Simulation summary

Task: estimate the r2SCAN+rVV10 result for the reaction Pb* + F* + H(Me2amd)(g) → Pb(Me2amd)* + HF(g) (Me2amd = N,N'-dimethylacetamidinate) at a top Pb atom (originally bonded to 7 F) on β-PbF2(111) (1.35 nm² cell) (remark: not checked against measurements; may include a rearrangement of the surface).
Answer: ligand uptake energy (negative = exothermic) 0.69 eV

Task: estimate the r2SCAN result for an O atom (bonded to 4 Zn; 3.71 Å from the defect) at interstitial H (charge -1; as a hydroxyl; nearest metals Zn at 2.3 Å, Zn at 2.3 Å, Zn at 2.5 Å, Zn at 2.5 Å and In at 2.6 Å) in amorphous In-Zn-O with In:Zn = 1:5 (remark: such values missed their lab check; a learned potential made the glass; it may ionize in a larger cell; metals trap two of the electrons, and in HSE06 such forms are almost never as stable as charge +1).
Answer: oxygen-17 quadrupolar coupling C_Q 1.72 MHz and asymmetry parameter η of the electric field gradient tensor 0.36